Simulation summary

the aqueous cleavage of the Ge-O bond of Ge(SiH3)3-OH (a cluster model of SiGe) by H3PO4 (3 further explicit waters, etchant at 1 mol/L, direct path with no adduct) was studied in ωB97M-V/SMD//B3LYP-D4 (remark: this method missed its lab check), where its electronic energy of the reactant complex relative to the isolated reactants equals -47.5 kJ mol⁻¹, its electronic energy of the transition state relative to the separated reactants (Ge-O forms, Ge-O breaks and 2 H transfers) equals -11.1 kJ/mol and its electronic energy change from the isolated reactants to the product complex equals -69.3 kJ mol⁻¹.
the aqueous cleavage of the Ge-O bond of Ge(OH)3-OSiH3 (a cluster model of SiGe's oxide) by water (4 further explicit waters, in pure water, associative path) was studied in ωB97M-V/SMD//B3LYP-D4 (remark: this method missed its lab check), where its electronic energy of the reactant complex relative to the isolated reactants equals -55.1 kJ mol⁻¹, its electronic energy of the Ge–O bond-forming first transition state with respect to the separated reactants equals -36.3 kJ mol⁻¹, its Eel(INT1, adduct) − Eel(separated reactants) equals -47.3 kJ mol⁻¹, its electronic energy of the second transition state (2 hydrogen transfers) with respect to the isolated reactants equals -21.0 kJ mol⁻¹, its electronic energy of the adduct intermediate IM2 with respect to the separated reactants equals -27.2 kJ mol⁻¹ and its electronic energy of TS3 (H transfer) relative to the separated reactants equals -20.1 kJ mol⁻¹.
Within ωB97M-V/SMD//B3LYP-D4, the reaction of water with Si(SiH3)3-F (a cluster model for silicon previously etched with a halogen) that breaks the Si-F bond in aqueous solution (1 further explicit water, in pure water, direct path with no adduct) (remark: this method missed its lab check) is found to have an electronic energy of the reactant complex relative to the isolated reactants of -27.4 kJ mol⁻¹, an electronic energy of the transition state relative to the separated reactants, Si-O forms, Si-F breaks and 2 H transfers of 53.4 kJ mol⁻¹ and an electronic energy change from the isolated reactants to the product complex of -2.2 kJ mol⁻¹.
the aqueous cleavage of the Si-O bond of Si(CH2OH)(OH)2-OSiH3 (a cluster model of a low-k film or a silane's monolayer) by HF (3 further explicit waters, etchant at 1 mol/L, associative path) was studied in ωB97M-V/SMD//B3LYP-D4 (remark: this method missed its lab check), where its electronic energy of the reactant complex relative to the isolated reactants equals -39.7 kJ mol⁻¹, its electronic energy of the Si–F bond-forming first transition state with respect to the separated reactants equals -25.5 kJ mol⁻¹, its Eel(INT1, adduct) − Eel(separated reactants) equals -39.5 kJ mol⁻¹, its electronic energy of the second transition state (2 hydrogen transfers) with respect to the isolated reactants equals -29.0 kJ mol⁻¹, its electronic energy of the adduct intermediate IM2 with respect to the separated reactants equals -37.4 kJ mol⁻¹ and its ΔEel of the Si–O bond-breaking transition state TS3 vs. separated reactants equals -32.7 kJ mol⁻¹.
the aqueous cleavage of the Si-Sb bond of SiH2(OH)-SbH2 (a cluster model of antimony-doped silicon) by water (helped by NH3) (3 further explicit waters, etchant at 1 mol/L, associative path) was studied in ωB97M-V/SMD//B3LYP-D4 (remark: this method missed its lab check), where its electronic energy of the reactant complex relative to the isolated reactants equals -43.1 kJ mol⁻¹, its Eel(TS1) − Eel(separated reactants) for Si–O bond formation with H transfer equals -5.2 kJ mol⁻¹, its Eel(INT1, adduct) − Eel(separated reactants) equals -21.8 kJ mol⁻¹, its relative electronic energy of TS2 (Si-Sb scission, separated reactants as zero) equals -16.2 kJ mol⁻¹, its INT2 electronic energy relative to infinitely separated reactants (bond broken, new substituent on the central atom) equals -74.2 kJ mol⁻¹ and its electronic energy of TS3 (H transfer) relative to the separated reactants equals -33.9 kJ mol⁻¹.
Within ωB97M-V/SMD//B3LYP-D4, water attack on the SiN_x model cluster SiF3-NHSi(NH2)3 in the aqueous phase with rupture of the Si–N bond (3 further explicit waters, in pure water, associative path) (remark: this method missed its lab check) is found to have an electronic energy of the reactant complex relative to the isolated reactants of -41.0 kJ mol⁻¹, an Eel(INT1, adduct) − Eel(separated reactants) of -45.3 kJ mol⁻¹, an Eel(TS2, H transfer) − Eel(separated reactants) of -42.3 kJ mol⁻¹, an electronic energy of the adduct intermediate IM2 with respect to the separated reactants of -99.6 kJ mol⁻¹, an electronic energy of TS3 (H transfer) relative to the separated reactants of -40.0 kJ mol⁻¹ and an IM3 adduct electronic energy (vs. free reactants) of -80.5 kJ mol⁻¹.
Within ωB97M-V/SMD//B3LYP-D4, the bond-cleaving attack of F⁻ in water on the Zr–N bond of ZrF3-NH2 (a model cluster for an oxidized Zr nitride surface) (3 further explicit waters, etchant at 1 mol/L, a path on which the metal first binds the new group) (remark: this method missed its lab check; includes the metal's uptake of water; the metal may hold too few waters) is found to have an electronic energy of the reactant complex relative to the isolated reactants of -206.4 kJ mol⁻¹, an electronic energy of the Zr–F bond-forming first transition state with respect to the separated reactants of -191.9 kJ mol⁻¹, an INT electronic energy vs. separated reactants (non-water ligand added to metal, target bond unbroken) of -248.8 kJ mol⁻¹, a relative electronic energy of TS2 (Zr-N scission, separated reactants as zero) of -208.3 kJ mol⁻¹ and an electronic energy change from the isolated reactants to the product complex of -243.8 kJ mol⁻¹.
Within ωB97M-V/SMD//B3LYP-D4, the aqueous cleavage of the Si-O bond of SiF-O at a corner of the prism Si6O9, on the edge between its two triangles, whose other corners bear H (a cluster model of SiO2) by OH⁻ (3 further explicit waters, etchant at 1 mol/L, associative path) (remark: this method missed its lab check) is found to have an electronic energy of the reactant complex relative to the isolated reactants of -23.6 kJ mol⁻¹, an Eel(TS1) − Eel(separated reactants) for Si–O bond formation with H transfer of -19.9 kJ mol⁻¹, an electronic energy of the adduct intermediate relative to the separated reactants of -129.3 kJ mol⁻¹, a relative electronic energy of TS2 (Si-O scission, separated reactants as zero) of -79.5 kJ mol⁻¹ and an electronic energy change from the isolated reactants to the product complex of -116.1 kJ mol⁻¹.
silicon-germanium bond oxidation by an aqueous etchant of H2O2 plus HCl in the Si(OH)3-GeH3 cluster used to model SiGe (3 further explicit waters, etchant at 1 mol/L, its parts already together, multistep oxidation) was studied in ωB97M-V/SMD//B3LYP-D4 (remark: this method missed its lab check), where its electronic energy of the reactant complex relative to the isolated reactants equals -50.4 kJ mol⁻¹, its electronic energy of the first saddle point (Si–O bond making with 2 H transfers) relative to the separated-reactant asymptote equals 3.4 kJ mol⁻¹, its electronic energy of the adduct intermediate relative to the separated reactants equals -11.9 kJ mol⁻¹, its second-TS electronic energy referenced to the separated reactants, Ge-O forms, Si-Ge breaks, O-O breaks and H transfer equals 33.7 kJ mol⁻¹ and its electronic energy change from the isolated reactants to the product complex equals -536.5 kJ mol⁻¹.
aqueous-phase acidic Si–Br hydrolysis with H3O⁺ in a Si(SiH3)3–Br cluster representing silicon after halogen etching (1 further explicit water, etchant at 1 mol/L, associative path) was studied in ωB97M-V/SMD//B3LYP-D4 (remark: this method missed its lab check; with so few waters the separated reactants lie too high, so the etchant seems too reactive), where its electronic energy of the reactant complex relative to the isolated reactants equals -14.5 kJ mol⁻¹, its electronic energy of the adduct intermediate relative to the separated reactants equals 13.6 kJ mol⁻¹ and its electronic energy change from the isolated reactants to the product complex equals 40.4 kJ mol⁻¹.
Within ωB97M-V/SMD//B3LYP-D4, the aqueous-phase scission of the Si-O linkage by H3PO4 in the Si(CH3)(OH)2-OSiH3 cluster representing a low-κ SiCOH dielectric (6 further explicit waters, etchant at 1 mol/L, associative path) (remark: this method missed its lab check) is found to have an electronic energy of the reactant complex relative to the isolated reactants of -56.9 kJ mol⁻¹, an electronic energy of the first saddle point (Si–O bond making with 2 H transfers) relative to the separated-reactant asymptote of 4.6 kJ mol⁻¹, a relative electronic energy of TS2 (Si-O scission, separated reactants as zero) of -4.6 kJ mol⁻¹ and an electronic energy change from the isolated reactants to the product complex of -38.1 kJ mol⁻¹.
Within ωB97M-V/SMD//B3LYP-D4, the aqueous cleavage of the Si-O bond of SiH(CH3)2-OSiH3 (a cluster model of a silylated oxide or low-k film) by water (helped by H3PO4) (3 further explicit waters, etchant at 1 mol/L, associative path) (remark: this method missed its lab check) is found to have an electronic energy of the reactant complex relative to the isolated reactants of -35.1 kJ mol⁻¹, an electronic energy of the first saddle point (Si–O bond making with 2 H transfers) relative to the separated-reactant asymptote of 37.0 kJ mol⁻¹, an electronic energy of the adduct intermediate relative to the separated reactants of 29.8 kJ mol⁻¹, a ΔE(TS2, Si–O cleavage + H transfer) vs. separated reactants of 37.1 kJ mol⁻¹ and an electronic energy change from the isolated reactants to the product complex of -23.6 kJ mol⁻¹.